GGA-PBEsol predicts that Ti2Pt3Ni3 in Pmmm (+1% uniaxial strain along [010]) (remark: doubtful: the average over energy may be far from the value at the Fermi level itself, and can even change the other way) has a density of states N(E) averaged over approximately E_F ± 0.2 eV of 0.336 states/eV per atom.

BLYP gives Ni5Pd in No. 123 a density of states N(E) averaged over approximately E_F ± 0.2 eV of 1.764 states/eV per atom, a spin polarization near the Fermi level of -81.12 % and a largest atomic spin magnetic moment of 0.681 Bohr magnetons.

LAK predicts that Hg2BeTe3 in No. 164 has a density of states N(E) averaged over approximately E_F ± 0.2 eV of 0.599 states/eV per atom.

HSE gives TaWMo4CuIr in Pmm2 (+3% biaxial strain in the (010) plane) (remark: doubtful: the average over energy may be far from the value at the Fermi level itself, and can even change the other way) a density of states N(E) averaged over approximately E_F ± 0.2 eV of 0.600 states/eV per atom.

LDA predicts that C15 UIr2 has a density of states N(E) averaged over approximately E_F ± 0.2 eV of 1.691 states/eV per atom, a spin polarization near the Fermi level of 29.04 % and a largest atomic spin magnetic moment of 0.790 Bohr magnetons.

r2SCAN+rVV10 gives SnReS4 in No. 12 (at 6 GPa) a density of states N(E) averaged over approximately E_F ± 0.2 eV of 0.531 states/eV per atom.

OFR2 predicts that CaRh3Ge2 in No. 191 (-1% uniaxial strain along [0001]) (remark: doubtful: the k-mesh, or the interpolation on it, may be too coarse) has a density of states N(E) averaged over approximately E_F ± 0.2 eV of 0.313 states/eV per atom.

GGA-PBEsol predicts that Zr2Ir in No. 140 has a density of states N(E) averaged over approximately E_F ± 0.2 eV of 1.177 states/eV per atom.